{"formula": "monoclinic Sr₃Al₂P₄", "sg": "C2/c", "case": "silicon-for-aluminum substitution, in the growth that favours it most", "xc": "r2SCAN with HSE06 band edges", "remark": "further charges may be stable", "formation energy with the Fermi level at midgap [eV]": 0.49}
{"formula": "Hf6CO", "sg": "P-31c", "case": "dilute Ir solute", "xc": "r²SCAN", "remark": "it replaces O; with a chemical potential of -5.67 eV for the replaced atom", "solution enthalpy referenced to the pure solute element [eV]": 0.55}
{"formula": "Zr3Te2", "sg": "I4/mmm", "xc": "r2SCAN+rVV10", "exfoliation energy [meV/Å²]": 27.8, "E_exf per atom [meV atom⁻¹]": 78, "density of states D(E_F) of the free-standing layer [per eV per atom]": 0.37, "work function of the layer [eV]": 4.20, "layer thickness d (between outermost atomic centres) [angstrom]": 6.06}
{"formula": "orthorhombic Mn₂SnS₄(201) surface", "sg": "Cmmm", "case": "Mn₂SnS₄ termination above Mn₂SnS₄", "xc": "r²SCAN", "surface energy σ [J m⁻²]": 0.4}
{"formula": "hexagonal strontium nickelate(101̄2) surface", "case": "2 O termination above SrO", "xc": "r2SCAN+U", "displacement of surface oxygen atoms away from the middle of the slab [angstrom]": 0.33}
{"formula": "Ba2Cd2Sb3", "sg": "C2/m", "case": "(111) surface, ending in Ba over Cd, from the bulk band edges", "xc": "HSE", "ionization potential [eV]": 3.1}
{"formula": "monoclinic MgP₂O₆ (magnesium metaphosphate)", "sg": "C2/c", "case": "copper-for-magnesium substitution, site 4c at 0.25 0.25 0", "xc": "r2SCAN with HSE06 band edges", "(+/0) donor level above the valence band [eV]": 1.37, "(+/0) donor level below the conduction band [eV]": 6.37, "(0/-) acceptor level above the valence band [eV]": 4.63, "(0/-) acceptor level below the conduction band [eV]": 3.11}
{"formula": "Ru2B3", "sg": "P63/mmc", "case": "(10-10) surface, ending in Ru2B3 over Ru2B3", "xc": "r²SCAN", "surface energy σ [J m⁻²]": 2.7}
{"formula": "triclinic Ge₈Se₇S", "sg": "P1̄", "case": "self-trapped hole (STH)", "xc": "r2SCAN+rVV10", "remark": "no self-trapped carrier was found", "polaron binding energy [eV]": 0.00}
{"formula": "4H-silicon carbide", "case": "complex formed by a vacant silicon site and a titanium-for-silicon substitution", "xc": "HSE", "remark": "Ti_Si–v_Si(0) can rearrange into a lower defect; Ti_Si–v_Si(-1) can rearrange into a lower defect; Ti_Si–v_Si can rearrange into a lower defect", "(0/-) acceptor level above the valence band [eV]": 1.07, "(0/-) acceptor level below the conduction band [eV]": 2.07}
{"formula": "triclinic C₂₂H₁₂N₄", "sg": "P1̄", "case": "excess electron self-trapped as a small polaron", "xc": "r2SCAN+rVV10", "remark": "the carrier may be free", "polaron binding energy [eV]": 0.07}
{"formula": "orthorhombic Mg₂InPN₄", "sg": "Pmn2₁", "case": "indium antisite on the nitrogen site, site 4b at 0.21 0.82 0.1, in equilibrium with the phases into which the crystal would decompose", "xc": "r2SCAN with HSE06 band edges", "remark": "further charges may be stable", "formation energy E_f of the defect with charge +2 for a Fermi level at the top of the valence band [eV]": 2.73, "formation energy E_f of the defect with charge +1 for a Fermi level at the top of the valence band [eV]": 5.03, "formation energy E_f of the defect with charge 0 for a Fermi level at the top of the valence band [eV]": 7.43, "formation energy E_f of the defect with charge -1 for a Fermi level at the top of the valence band [eV]": 10.53, "formation energy E_f of the defect with charge -2 for a Fermi level at the top of the valence band [eV]": 14.51}
{"formula": "trigonal selenium", "case": "copper interstitial, in the growth that favours it most", "xc": "r2SCAN+rVV10 with HSE06 band edges", "formation energy E_f of the defect with charge +1 for a Fermi level at the top of the valence band [eV]": 0.57, "formation energy E_f of the defect with charge 0 for a Fermi level at the top of the valence band [eV]": 1.38, "formation energy E_f of the defect with charge -1 for a Fermi level at the top of the valence band [eV]": 2.43, "formation energy E_f of the defect with charge -2 for a Fermi level at the top of the valence band [eV]": 4.06, "formation energy E_f of the defect with charge -3 for a Fermi level at the top of the valence band [eV]": 5.43}
{"formula": "Mg3SbN", "sg": "Pm-3m", "case": "(100) surface, ending in half a plane of MgSb over Mg2N", "xc": "r²SCAN", "displacement of surface magnesium atoms away from the middle of the slab [angstrom]": -0.10, "displacement of surface antimony atoms away from the middle of the slab [angstrom]": 0.18}
{"formula": "tetragonal AgCuInGaTe₄", "sg": "I4̄", "case": "fluorine-for-tellurium substitution", "xc": "DD-RSH-CAM", "(+/-) transition level above the valence band [eV]": 0.76, "(+/-) transition level below the conduction band [eV]": 0.64}
{"formula": "tetragonal Pd₅CdP(101) surface", "sg": "P4/mmm", "case": "half a layer of Pd termination above Pd and Pd", "xc": "r²SCAN", "workfunction [eV]": 4.5}